the gas-phase reaction P(NH2)3 → P(NH2)2 + NH2
functional: a collision-limit estimate on PBE0-D3(BJ)
remark: not checked against measurements
log10(k∞,max/s⁻¹) at 200 °C: -17.9
log10(k∞,max/s⁻¹) at 300 °C: -11.5
log10(k∞,max/s⁻¹) at 400 °C: -7.0

gas-phase reaction Hf(OMe)4(thf) → Hf(OMe)4 + THF, thf: tetrahydrofuran
functional: a collision-limit estimate on r2SCAN-D4//PBE0-D3(BJ)
remark: not checked against measurements
log10(k∞,max/s⁻¹) at 200 °C: 12.6

the gas-phase reaction GaCl2(NiPr2) → GaCl2 + NiPr2
functional: a collision-limit estimate on CCSD(T)//PBE0-D3(BJ)
remark: not checked against measurements
log10(k∞,max/s⁻¹) at 200 °C: -15.2
log10(k∞,max/s⁻¹) at 300 °C: -9.0
log10(k∞,max/s⁻¹) at 400 °C: -4.7

the gas-phase reaction Ta(allyl)Cl4 → TaCl4 + allyl
functional: a collision-limit estimate on ωB97M-V//PBE0-D3(BJ)
remark: not checked against measurements
log10(k∞,max/s⁻¹) at 200 °C: 0.1
log10(k∞,max/s⁻¹) at 300 °C: 3.4
log10(k∞,max/s⁻¹) at 400 °C: 5.7

gas-phase reaction BMe2(NCO) → BMe2 + NCO
functional: a collision-limit estimate on PBE0-D3(BJ)
remark: not checked against measurements
log10(k∞,max/s⁻¹) at 200 °C: -43.3
log10(k∞,max/s⁻¹) at 300 °C: -32.4
log10(k∞,max/s⁻¹) at 400 °C: -24.8

gas-phase reaction GeH2Br2 → GeHBr2 + H
functional: a collision-limit estimate on ωB97M(2)//PBE0-D3(BJ)
remark: not checked against measurements
log10(k∞,max/s⁻¹) at 200 °C: -19.8
log10(k∞,max/s⁻¹) at 300 °C: -13.3
log10(k∞,max/s⁻¹) at 400 °C: -8.8

gas-phase reaction SnHEt3 → SnHEt2 + Et
functional: a collision-limit estimate on r2SCAN-D4//PBE0-D3(BJ)
remark: not checked against measurements
log10(k∞,max/s⁻¹) at 200 °C: -6.4
log10(k∞,max/s⁻¹) at 300 °C: -1.7
log10(k∞,max/s⁻¹) at 400 °C: 1.5

gas-phase reaction Hf(iPr)(NMe2)3 → Hf(NMe2)3 + iPr
functional: a collision-limit estimate on ωB97M-V//PBE0-D3(BJ)
remark: not checked against measurements
log10(k∞,max/s⁻¹) at 200 °C: -13.0
log10(k∞,max/s⁻¹) at 300 °C: -7.3
log10(k∞,max/s⁻¹) at 400 °C: -3.3

gas-phase reaction Re(CO)5 → Re(CO)4 + CO
functional: a collision-limit estimate on ωB97M(2)//PBE0-D3(BJ)
remark: not checked against measurements
log10(k∞,max/s⁻¹) at 200 °C: -5.1
log10(k∞,max/s⁻¹) at 300 °C: -1.0
log10(k∞,max/s⁻¹) at 400 °C: 1.9

gas-phase reaction ScCl2(OSiMe3) → ScCl2 + OSiMe3
functional: a collision-limit estimate on ωB97M-V//PBE0-D3(BJ)
remark: not checked against measurements; unsure, as CCSD(T) disagrees
log10(k∞,max/s⁻¹) at 200 °C: -42.0
log10(k∞,max/s⁻¹) at 300 °C: -31.4
log10(k∞,max/s⁻¹) at 400 °C: -23.9

the gas-phase reaction PF2 → PF + F
functional: a collision-limit estimate on CCSD(T)//PBE0-D3(BJ)
remark: not checked against measurements
log10(k∞,max/s⁻¹) at 200 °C: -37.8
log10(k∞,max/s⁻¹) at 300 °C: -28.3
log10(k∞,max/s⁻¹) at 400 °C: -21.7

gas-phase reaction Si(nBu)Cl3 → SiCl3 + nBu
functional: a collision-limit estimate on r2SCAN-D4//PBE0-D3(BJ)
remark: not checked against measurements
log10(k∞,max/s⁻¹) at 200 °C: -17.8
log10(k∞,max/s⁻¹) at 300 °C: -11.1
log10(k∞,max/s⁻¹) at 400 °C: -6.4

gas-phase reaction [BaEt2]2 → 2 BaEt2
functional: a collision-limit estimate on CCSD(T)//PBE0-D3(BJ)
remark: not checked against measurements
log10(k∞,max/s⁻¹) at 200 °C: -3.5
log10(k∞,max/s⁻¹) at 300 °C: 0.5
log10(k∞,max/s⁻¹) at 400 °C: 3.3

gas-phase reaction AlMe3(thf) → AlMe3 + THF, thf: tetrahydrofuran
functional: a collision-limit estimate on PBE0-D3(BJ)
remark: not checked against measurements
log10(k∞,max/s⁻¹) at 200 °C: 8.6
log10(k∞,max/s⁻¹) at 300 °C: 10.3
log10(k∞,max/s⁻¹) at 400 °C: 11.4

gas-phase reaction Cr(dmap)3 → Cr(dmap)2 + dmap, dmap: 1-dimethylamino-2-propoxo
functional: a collision-limit estimate on ωB97M-V//PBE0-D3(BJ)
remark: not checked against measurements
log10(k∞,max/s⁻¹) at 200 °C: -9.2
log10(k∞,max/s⁻¹) at 300 °C: -3.7
log10(k∞,max/s⁻¹) at 400 °C: 0.2

gas-phase reaction SnMe3(OCH2CF3) → SnMe3 + OCH2CF3
functional: a collision-limit estimate on r2SCAN-D4//PBE0-D3(BJ)
remark: not checked against measurements
log10(k∞,max/s⁻¹) at 200 °C: -18.2
log10(k∞,max/s⁻¹) at 300 °C: -11.6
log10(k∞,max/s⁻¹) at 400 °C: -6.9